Calculated properties

Crystal, System, Functional, Result
low quartz (O2Si), "complex formed by a boron substitutional on silicon and a phosphorus substitutional on silicon, charge 0, C1 symmetry, local vibrational mode: the 5th highest of 6, in a phonon gap", r2SCAN meta-GGA, normalized kinetic energy distribution (KED) weight in the mode for a neighboring O atom 1.38 Å away from the defect's B 0.25; mode kinetic energy fraction on the top contributor of 3 nearby Si atoms 0.24; proportion of the vibrational mode's kinetic energy localised on the boron of the defect 0.20; KE(O)/KE(mode) for O at 1.37 Å from defect B (higher ratio of 2 such atoms) 0.08; normalized kinetic energy distribution (KED) weight of the Si atom contributing 2nd most to the mode out of 3 nearby 0.08; proportion of the vibrational mode's kinetic energy carried by an O neighbour 1.37 Å away from the B of the defect (lesser share of 2 such neighbours) 0.06
monoclinic HfO2, "complex formed by an aluminum substitutional on hafnium and hydrogen at an interstitial site, charge -2, C1 symmetry, local vibrational mode: the highest of 3", r2SCAN meta-GGA, proportion of the vibrational mode's kinetic energy localised on the hydrogen of the defect 0.97; normalized kinetic energy distribution (KED) weight in the mode for a neighboring O atom 2.12 Å away from the defect's H 0.02
c-Si, "complex formed by substitutional boron and substitutional antimony, charge 0, C3v symmetry, local vibrational mode: the highest of 2, 2-fold degenerate", r2SCAN meta-GGA, proportion of the vibrational mode's kinetic energy localised on the boron of the defect 0.80; fraction of the mode's kinetic energy on a Si atom 2.08 Å from the defect's B atom (largest fraction among 3 such atoms) 0.06; 2nd largest fractional contribution to the mode kinetic energy among the 3 Si neighbours 2.08 Å away from the B of the defect 0.06; kinetic energy fraction of the mode localised on the 3rd largest contributor of the 3 Si neighbours at 2.08 Å from the defect B 0.06